Calculated properties

Crystal & Space group & System & Functional & Remark & Result \\
\hline
BaYMn$_4$P$_4$ & P4/mmm & selenium-for-phosphorus substitution (4-fold site), substituted fraction x = 1/16 & PBEsol & - & mean density of states in a window of roughly ±0.4 eV centred on E$_F$ 0.681 states/eV per atom; spin polarisation in the vicinity of the Fermi level -28.75 %; net spin magnetisation per cell 24.42 μB; largest on-site spin moment 1.572 μB \\
inverse Heusler Mn$_2$CoGe & - & lead-for-germanium substitution, substituted fraction x = 1/8 & r2SCAN & doubtful: the average over energy may be far from the value at the Fermi level itself, and can even change the other way & mean density of states in a window of roughly ±0.4 eV centred on E$_F$ 0.531 states/eV per atom; spin polarisation in the vicinity of the Fermi level -30.07 % \\
RhPd$_3$Te$_6$ & R3 & selenium-for-tellurium substitution (site 2 of 2), substituted fraction x = 1/18 & HSE06 & - & mean density of states in a window of roughly ±0.4 eV centred on E$_F$ 0.438 states/eV per atom \\
Nb4C2SiGe & P-6m2 & N substituting for C, 1 in 8 & r2SCAN & - & mean density of states in a window of roughly ±0.4 eV centred on E$_F$ 0.367 states/eV per atom \\
PdAu & C2/m & neutral vacancy on the gold sublattice, 36-atom supercell & PBEsol & - & mean density of states in a window of roughly ±0.4 eV centred on E$_F$ 1.036 states/eV per atom \\
NbPt$_6$Sn & P4/mmm & neutral vacancy on the platinum sublattice (next to 4 Nb and 8 Pt), 32-atom supercell & HSE06 & - & mean density of states in a window of roughly ±0.4 eV centred on E$_F$ 0.380 states/eV per atom \\
Nb2SiSTe & P3m1 & - & HSEsol & - & mean density of states in a window of roughly ±0.4 eV centred on E$_F$ 0.266 states/eV per atom \\
Ru3Ir2Co & P-3m1 & Pt substituting for Ir, 5.56% Pt & PBEsol & - & mean density of states in a window of roughly ±0.4 eV centred on E$_F$ 1.081 states/eV per atom; spin polarisation in the vicinity of the Fermi level -4.51 %; largest on-site spin moment 1.279 μB \\
Ba$_2$ZrCrO$_6$ & Fm$\bar{3}$m & molybdenum-for-chromium substitution, substituted fraction x = 1/4 & HLE17 & - & mean density of states in a window of roughly ±0.4 eV centred on E$_F$ 0.229 states/eV per atom; spin polarisation in the vicinity of the Fermi level 89.15 %; net spin magnetisation per cell 8 μB; largest on-site spin moment 2.783 μB \\
Pt$_3$Cu$_4$ & R3 & nickel-for-copper substitution (site 1 of 2), substituted fraction x = 1/16 & PBEsol & - & mean density of states in a window of roughly ±0.4 eV centred on E$_F$ 0.761 states/eV per atom \\
Hf$_5$Si$_3$ & P6$_3$/mcm & nickel-for-silicon substitution, substituted fraction x = 1/12 & r2SCAN & - & mean density of states in a window of roughly ±0.4 eV centred on E$_F$ 0.523 states/eV per atom \\
Nb3Te2 & I4/mmm & - & BEEF-vdW & - & mean density of states in a window of roughly ±0.4 eV centred on E$_F$ 0.574 states/eV per atom \\
Y$_6$AlTe$_2$ & P$\bar{6}$2m & - & HISS & - & mean density of states in a window of roughly ±0.4 eV centred on E$_F$ 0.937 states/eV per atom \\
TaW2MoSe8 & Cm & - & LDA & - & mean density of states in a window of roughly ±0.4 eV centred on E$_F$ 0.292 states/eV per atom \\
delta′-NbN & P63/mmc & Pt substituting for Nb, 1 in 18 & PBEsol & - & mean density of states in a window of roughly ±0.4 eV centred on E$_F$ 0.258 states/eV per atom \\
Zr5N2 & P-1 & - & OFR2 & - & mean density of states in a window of roughly ±0.4 eV centred on E$_F$ 0.688 states/eV per atom \\
Sr3Mg2Zn7 & C2/m & - & r2SCAN+SOC & - & mean density of states in a window of roughly ±0.4 eV centred on E$_F$ 0.475 states/eV per atom \\
AgCu2I4 & I-4 & - & r2SCAN & - & mean density of states in a window of roughly ±0.4 eV centred on E$_F$ 0.766 states/eV per atom \\
Pd$_5$Cu$_2$Sb & Fmmm & manganese-for-copper substitution, substituted fraction x = 1/8 & PBEsol & - & mean density of states in a window of roughly ±0.4 eV centred on E$_F$ 0.517 states/eV per atom; spin polarisation in the vicinity of the Fermi level 4.29 %; net spin magnetisation per cell 4.673 μB; largest on-site spin moment 3.900 μB \\
MoSi2C3 & P63mc & - & AM05 & - & mean density of states in a window of roughly ±0.4 eV centred on E$_F$ 0.311 states/eV per atom \\
TiSi$_4$TaC$_6$ & P3m1 & - & optB88-vdW & - & mean density of states in a window of roughly ±0.4 eV centred on E$_F$ 0.179 states/eV per atom \\
Sr$_3$InO & Pmma & neutral vacancy on the indium sublattice, 30-atom supercell & SOGGA & - & mean density of states in a window of roughly ±0.4 eV centred on E$_F$ 0.594 states/eV per atom \\
HfWSi & Pnma & - & LDA & - & mean density of states in a window of roughly ±0.4 eV centred on E$_F$ 0.407 states/eV per atom \\
GdSnO & P4/nmm & chlorine-for-oxygen substitution, substituted fraction x = 1/8 & HISS & - & mean density of states in a window of roughly ±0.4 eV centred on E$_F$ 0.178 states/eV per atom; spin polarisation in the vicinity of the Fermi level 4.94 %; largest on-site spin moment 6.937 μB \\
NbW3S5Te3 & P3m1 & - & rev-vdW-DF2 & - & mean density of states in a window of roughly ±0.4 eV centred on E$_F$ 0.287 states/eV per atom \\
Ta$_2$Ru$_3$IrAl$_2$ & P4mm & neutral tantalum-on-aluminum antisite defect (next to 8 Ru), 32-atom supercell & SOGGA11 & - & mean density of states in a window of roughly ±0.4 eV centred on E$_F$ 0.627 states/eV per atom \\
LaCo2GeN & Cmcm & - & HSE06 & doubtful: the cell isn't fully relaxed & mean density of states in a window of roughly ±0.4 eV centred on E$_F$ 0.309 states/eV per atom; spin polarisation in the vicinity of the Fermi level -11.93 %; largest on-site spin moment 1.977 μB \\
Hf2TaSe4Te2 & P3m1 & neutral Se vacancy (site 2 of 4), 36-atom cell & r2SCAN & - & mean density of states in a window of roughly ±0.4 eV centred on E$_F$ 0.407 states/eV per atom \\
Ag2IrF6 & P-31m & Pb substituting for Ag, 25% Pb & WC & - & mean density of states in a window of roughly ±0.4 eV centred on E$_F$ 0.716 states/eV per atom; spin polarisation in the vicinity of the Fermi level -21.27 %; net spin magnetisation per cell 0.988 μB; largest on-site spin moment 0.326 μB \\
LaAlGe (lanthanum aluminum germanide) & P6$_3$/mmc & - & r2SCAN & doubtful & mean density of states in a window of roughly ±0.4 eV centred on E$_F$ 0.339 states/eV per atom \\
RhIn$_2$ & I4/mcm & neutral interstitial boron atom, 24-atom supercell & r2SCAN+SOC & - & mean density of states in a window of roughly ±0.4 eV centred on E$_F$ 0.441 states/eV per atom \\
La$_8$Rh$_5$Ag & I$\bar{4}$ & palladium-for-rhodium substitution (site 2 of 2), substituted fraction x = 1/10 & PBEsol & - & mean density of states in a window of roughly ±0.4 eV centred on E$_F$ 0.705 states/eV per atom \\